Simulation summary

Calculations on a 4-atom Ti cluster on the β-Si3N4(10-10) surface with NH2 and NH groups at 4.5 and 4.5 per nm², respectively (lowest total energy among the structures sampled, no cluster-surface reaction) with rev-vdW-DF2 (remark: the same calculation in r2SCAN+rVV10 missed its lab check; may include a change of the surface itself; rests on an intact structure that is metastable against reacting with the surface) yield an E_b/n relative to isolated adatoms (positive = attractive) of 1.71 eV and a detachment energy of one atom to an isolated adatom of 2.32 eV.
With rev-vdW-DF2, we obtain for a 4-atom Mn cluster on the bare, p(2×2)-reconstructed Si(100) surface with buckled dimers (lowest total energy among the structures sampled, no cluster-surface reaction) (remark: the same calculation in r2SCAN+rVV10 missed its lab check; the intact adatom is only metastable; its magnetic state differs between methods; the flat form isn't level) an E_b/n relative to isolated adatoms (positive = attractive) of 0.28 eV.
With GGA-PBEsol, we obtain for a supported Re_6 cluster on θ-TaN(0001) terminated by a complete NH layer at the next N positions (lowest total energy among the structures sampled, no cluster-surface reaction) (remark: the same calculation in r2SCAN+rVV10 missed its lab check; rests on an intact structure that is metastable against reacting with the surface; an idealized termination) an E_b/n relative to isolated adatoms (positive = attractive) of 1.60 eV, a detachment energy of one atom to an isolated adatom of 2.84 eV, a ΔE per atom relative to bulk metal of 3.11 eV, an average energy per atom needed to remove all atoms of the cluster from the surface to vacuum as free atoms of 5.68 eV, a dissociation energy into adsorbed 4-atom and 2-atom clusters of 3.48 eV and a dissociation energy into adsorbed 3-atom and 3-atom clusters of 1.26 eV.
With HSE06+D3(BJ)//r2SCAN+rVV10, we obtain for Mn_4 on clean MgO(100) (lowest total energy among the structures sampled, no cluster-surface reaction) (remark: the same calculation in r2SCAN+rVV10 missed its lab check) an E_b/n relative to isolated adatoms (positive = attractive) of 0.52 eV, an average energy per atom needed to remove all atoms of the cluster from the surface to vacuum as free atoms of 1.41 eV and a dissociation energy into adsorbed 2-atom and 2-atom clusters of 1.52 eV.